Crystal	Symmetry	System	Method	Remark	Result
cubic SrTiO₃ (Pm-3m) with a 12.5% Ta fraction on the Ti sublattice (2.1×10²¹ cm⁻³)	-	periodic dopants in charge state q = 0, undoped lattice parameters from r2SCAN, w/o SOC	HSE06 on r2SCAN geometries	not checked against measurements; forms that distort the whole host were lower	Fermi level above the conduction band edge (undoped host with as many electrons in rigid bands) 0.242 eV; density of states at the Fermi level (undoped host with as many electrons in rigid bands) 1.5e+22 per eV per cm³
MoSi₂	I4/mmm	niobium atom occupying a molybdenum lattice site, element-rich limits at μ_i = μ_i(pure element) or where a vacancy formation energy reaches zero, other compounds neglected	RPBE on r2SCAN geometries	not checked against measurements; may not be converged with the cell's size	solution energy (Mo-rich, Nb from bulk Nb) 0.11 eV; solution energy (Si-rich, Nb from bulk Nb) -1.27 eV
α-In₂Se₃-type monolayer Al₂SSe₂ (Se-Al-S-Al-Se, bottom to top)	-	polar starting point (bottom metal in tetrahedra, top metal in octahedra), relaxed	PBEsol with spin-orbit coupling	not checked against measurements	valence band maximum relative to the vacuum above (at Γ) -6.312 eV; conduction band minimum relative to the vacuum above (at M) -4.891 eV
monolayer InTe isostructural with GaSe, on a monolayer of polar Ga₂Se₃ isostructural with α-In₂Se₃	-	√3×√3 on 2×2 cells, rotated by 30°, the polar layer strained to fit, the polar layer's dipole away from GaSe-type InTe, which lies on its sixfold side	optB86b-vdW	not checked against measurements	valence band maximum relative to the vacuum above -5.532 eV; conduction band minimum relative to the vacuum above -4.887 eV
near-interface Si dangling bond with three Si back-bonds at Al₂O₃/Si(001)	-	0.5 Å into the Si from interface 2, the lower (001) face of Si against Al2O3, total charge 0, reaction: Si-F + H2O → Si-OH + HF	HSE	one path at one site in one model; an end point may not be fully relaxed; not checked against measurements	energy of the initial state relative to the neutral passivated site alone and H2O in the gas -0.16 eV
amorphous ternary oxide containing gallium and zinc in a mole ratio of 1 to 2	-	Zn atom (with a share of the trapped electrons; neighbours O at 1.92, 2.02 and 2.26 Å; nearest metal Ga at 2.38 Å; 4.93 Å from the defect) at an O vacancy holding one H (charge -1; as H on metal; the missing O was bonded to 1 Ga and 2 Zn; nearest metals Zn at 1.3 Å, Zn at 2.0 Å, Ga at 2.7 Å, Ga at 3.2 Å and Ga at 3.4 Å)	r2SCAN ΔSCF	not checked against measurements; a learned potential made the glass; metals trap two of the electrons, and in HSE06 such forms are almost never as stable as charge +1; without the cell's charged background, about 0.2 eV higher per unit of positive charge	core-level Zn 2p binding-energy shift (relative to its element's mean in the defect-free film) -0.21 eV
AlN(101̄0) fully covered with Al–OH and N–H groups (one adsorbate per top-layer Al or N)	-	band of the Al-O stretch of OH bonded to Al (2 modes per cell) at the reacting site after the step O-H* + HfCl4 → O-HfCl3* + HCl, cell area 0.9 nm²	HSE06-D3(BJ)	not checked against measurements; this method's intensities are noisy here, and weak ones by twofold or more; the product may have lower forms	infrared intensity (per cell, field normal to the surface) 20 km/mol
Mg substituting for Al at the Σ3 (111)[1-10] symmetric tilt grain boundary in CsCl-type IrAl	-	one solute atom per 0.62 nm²	r²SCAN	not checked against measurements; the fracture surfaces are metastable	Rice-Wang change in the work of separation per solute atom (negative if embrittling) (solute at its most stable site on either fracture surface) 0.22 eV; change in the work of separation per area (solute at its most stable site on either fracture surface) 0.06 J/m²; free-surface segregation energy from a substitutional site in bulk IrAl (negative if bound) (solute at its most stable site on either fracture surface) 0.13 eV